Within HSE, Ga₂SbSe₄ (No. 87) is found to have a ΔE_f of -0.41 eV per atom. Within TM, ordered LaCuSb₀.₅P₀.₅ (No. 187) (remark: doubtful: it includes the strain energy of another functional's geometry) is found to have a ΔE_f of -0.87 eV per atom. Pd2AuIn (P4/mmm) was studied in RPA@r2SCAN (remark: doubtful: it includes the strain energy of another functional's geometry), where its ΔE_f equals -0.50 eV per atom. CaCu2Sn2 (C2/m) was studied in OFR2, where its ΔE_f equals -0.34 eV per atom. Ga₄AlP₂N₂Sb (No. 44) was studied in r²SCAN, where its ΔE_f equals -0.33 eV per atom. Within GGA-PBEsol, GeTe₂ (No. 60) is found to have a ΔE_f of 0.04 eV per atom. RbAgNa₂SeS (No. 44) was studied in r²SCAN, where its ΔE_f equals -0.84 eV per atom. Within HSE, BaLaCoO4 (I4mm) (remark: doubtful: it relaxed to a cell whose proportions differ from the given one's by over 8%) is found to have a ΔE_f of -2.47 eV per atom. Within OFR2, HfRuIr₆ (No. 123) is found to have a ΔE_f of -0.38 eV per atom. Within r²SCAN, NaClF (No. 139) is found to have a ΔE_f of -1.95 eV per atom. Li2Ba2ZrSe3S2 (C2/m) was studied in optB88-vdW (remark: doubtful: it includes the strain energy of another functional's geometry), where its ΔE_f equals -1.81 eV per atom. Within r²SCAN, Hf₂TiSnC₄ (No. 156) is found to have a ΔE_f of -0.21 eV per atom. Within LDA, Ca4Ag3AuP4 (Imm2) (remark: doubtful: it includes the strain energy of another functional's geometry) is found to have a ΔE_f of -0.84 eV per atom. TaNiGa (No. 107) was studied in r²SCAN, where its ΔE_f equals -0.30 eV per atom. Within GGA-PBEsol, Nb2VB4 (Immm) is found to have a ΔE_f of -0.79 eV per atom. Within SCAN+rVV10, ordered MgSi₀.₅Ge₀.₅O₃ (No. 12) is found to have a ΔE_f of -2.64 eV per atom.